DFT results

PET-OMat-S (machine-learned potential) gives HfVO4 (Pc) (remark: without LO-TO splitting) a highest-frequency Γ mode without LO–TO splitting of 726 cm⁻¹.

SevenNet-0 (machine-learned potential) gives CuZn2O3 (P3m1) (remark: without LO-TO splitting) a highest-frequency Γ mode without LO–TO splitting of 518 cm⁻¹.